Relaxed structures from a DFT study of an ordered monolayer of the amine C12H27N (R-NH2 → RNH2*, R = dodecyl) on bare Cu2O(111)

They can include metastable forms, forms that only their symmetry keeps from distorting, and reference structures, such as a clean host or a free molecule. Many lattices were held, and may come from another functional. Learned potentials proposed many of the starting structures, and made any amorphous part.

A slab (32 Cu and 16 O atoms), relaxed in rev-vdW-DF2 with the first 24 atoms held:
48
Lattice="0 10.3618 0 -5.9824 0 0 0 0 48" pbc="T T F"
O -2.482 1.739 1
O -5.474 6.92 1
Cu -1.04 2.603 1.627
Cu -4.031 7.784 1.627
Cu -2.604 0.077 1.687
Cu -3.858 2.662 1.716
Cu -5.595 5.258 1.687
Cu -0.867 7.843 1.716
O -5.477 3.472 2.111
O -2.486 8.653 2.111
Cu -2.011 4.684 2.224
Cu -5.002 9.865 2.224
O -0.15 0.395 3.472
O -3.141 5.576 3.472
Cu -5.933 3.676 3.914
Cu -2.941 8.857 3.914
Cu -4.649 1.229 4.211
Cu -1.657 1.218 4.158
Cu -4.649 6.399 4.158
Cu -1.658 6.41 4.211
Cu -3.211 3.872 4.253
Cu -0.219 9.053 4.253
O -3.14 2.11 4.836
O -0.149 7.291 4.836
O -0.278 3.792 5.759
O -3.205 8.975 5.769
Cu -1.787 4.71 6.381
Cu -1.677 9.88 6.377
Cu -0.228 2.081 6.508
Cu -4.756 4.645 6.458
Cu -3.231 7.26 6.507
Cu -4.697 9.843 6.463
Cu -3.126 1.878 6.69
Cu -0.281 7.059 6.687
O -0.184 0.353 7.192
O -3.291 5.531 7.186
O -3.096 1.539 8.541
O -0.394 6.724 8.536
Cu -2.869 4.422 8.682
Cu -0.619 9.61 8.689
Cu -4.585 2.542 9.037
Cu -0.322 4.929 9.047
Cu -4.888 7.725 9.041
Cu -1.567 2.429 9.108
Cu -1.923 7.615 9.105
Cu -3.167 10.107 9.053
O -0.099 3.271 9.771
O -3.391 8.45 9.777
